First-principles data

[B2GP-PLYP-D3(BJ)//ωB97X-D3(BJ)] removal of one fluorine atom from an isolated BF2(OH) molecule to leave BF(OH) (remark: not checked against measurements): bond dissociation energy (BDE) at 0 K = 7.19 eV
[r2SCAN-D4//ωB97X-D3(BJ)] gas-phase dissociation HfCl4(SMe2) → HfCl4 + Me2S (remark: not checked against measurements): bond dissociation energy (BDE) at 0 K = 0.76 eV
[CCSD(T)//ωB97X-D3(BJ)] gas-phase dissociation OsMe2 → OsMe + CH3 (remark: not checked against measurements): bond dissociation energy (BDE) at 0 K = 2.63 eV
[B2GP-PLYP-D3(BJ)//ωB97X-D3(BJ)] removal of one hydrogen atom from an isolated Si2H6 molecule to leave Si2H5 (remark: not checked against measurements): bond dissociation energy (BDE) at 0 K = 3.69 eV
[PBE0-D3(BJ)//ωB97X-D3(BJ)] removal of one fluorine atom from an isolated RhF2(OH) molecule to leave RhF(OH) (remark: not checked against measurements): bond dissociation energy (BDE) at 0 K = 2.96 eV
[CCSD(T)//ωB97X-D3(BJ)] gas-phase dissociation ZnMe(SMe) → Zn(SMe) + CH3 (remark: not checked against measurements): bond dissociation energy (BDE) at 0 K = 3.19 eV
[B2GP-PLYP-D3(BJ)//ωB97X-D3(BJ)] gas-phase dissociation AlMe2(OH) → AlMe2 + OH (remark: not checked against measurements): bond dissociation energy (BDE) at 0 K = 5.59 eV
[B2GP-PLYP-D3(BJ)//ωB97X-D3(BJ)] the gas-phase dissociation AgI → Ag + I (remark: not checked against measurements; includes a large, rough spin-orbit shift): bond dissociation energy (BDE) at 0 K = 2.37 eV
[B2GP-PLYP-D3(BJ)//ωB97X-D3(BJ)] gas-phase dissociation ZnMe(SiH3) → ZnMe + SiH3 (remark: not checked against measurements): bond dissociation energy (BDE) at 0 K = 2.92 eV
[ωB97M-V//ωB97X-D3(BJ)] gas-phase dissociation SiMeBr3 → SiBr3 + CH3 (remark: not checked against measurements): bond dissociation energy (BDE) at 0 K = 3.91 eV
[r2SCAN-D4//ωB97X-D3(BJ)] gas-phase dissociation GeH2(OMe2) → GeH2 + Me2O (remark: not checked against measurements): bond dissociation energy (BDE) at 0 K = 0.77 eV
[PBE0-D3(BJ)//ωB97X-D3(BJ)] removal of one fluorine atom from an isolated GeF4 molecule to leave GeF3 (remark: not checked against measurements): bond dissociation energy (BDE) at 0 K = 5.08 eV
[CCSD(T)//ωB97X-D3(BJ)] Sn(OH)3 → Sn(OH)2 + OH (gas phase) (remark: not checked against measurements): bond dissociation energy (BDE) at 0 K = 1.77 eV
[B2GP-PLYP-D3(BJ)//ωB97X-D3(BJ)] gas-phase dissociation Hf(NEt2) → Hf + NEt2 (remark: not checked against measurements; an atom's spin-orbit lowering may be too small): bond dissociation energy (BDE) at 0 K = 4.01 eV
[B2GP-PLYP-D3(BJ)//ωB97X-D3(BJ)] removal of one oxygen atom from an isolated TaO(NH2)3 molecule to leave Ta(NH2)3 (remark: not checked against measurements): bond dissociation energy (BDE) at 0 K = 8.52 eV
[CCSD(T)//ωB97X-D3(BJ)] gas-phase dissociation W(OMe)2 → W(OMe) + OCH3 (remark: not checked against measurements; a ground state's spin is unsure): bond dissociation energy (BDE) at 0 K = 5.19 eV
[B2GP-PLYP-D3(BJ)//ωB97X-D3(BJ)] gas-phase dissociation Ru(EtCp)(dmpd) → Ru(dmpd) + EtCp, dmpd: 2,4-dimethylpentadienyl (remark: not checked against measurements): bond dissociation energy (BDE) at 0 K = 5.80 eV
[PBE0-D3(BJ)//ωB97X-D3(BJ)] CoI(CO)3 → CoI(CO)2 + CO (gas phase) (remark: not checked against measurements; a ground state's spin is unsure): bond dissociation energy (BDE) at 0 K = 1.03 eV
[CCSD(T)//ωB97X-D3(BJ)] removal of one fluorine atom from an isolated SOF3 molecule to leave SOF2 (remark: not checked against measurements): bond dissociation energy (BDE) at 0 K = 0.84 eV
[CCSD(T)//ωB97X-D3(BJ)] gas-phase dissociation InMe3 → InMe2 + CH3 (remark: not checked against measurements): bond dissociation energy (BDE) at 0 K = 2.72 eV
[ωB97M-V//ωB97X-D3(BJ)] removal of one fluorine atom from an isolated PtF3 molecule to leave PtF2 (remark: not checked against measurements): bond dissociation energy (BDE) at 0 K = 2.28 eV
[r2SCAN-D4//ωB97X-D3(BJ)] the gas-phase dissociation RhO(OH)2 → Rh(OH)2 + O (remark: not checked against measurements): bond dissociation energy (BDE) at 0 K = 4.55 eV
[ωB97M-V//ωB97X-D3(BJ)] gas-phase dissociation VO(OiPr)3 → V(OiPr)3 + O (remark: not checked against measurements): bond dissociation energy (BDE) at 0 K = 5.83 eV
[CCSD(T)//ωB97X-D3(BJ)] gas-phase dissociation Ti(NH2)(NMe2) → Ti(NH2) + NMe2 (remark: not checked against measurements; a structure keeps a stray imaginary mode): bond dissociation energy (BDE) at 0 K = 3.81 eV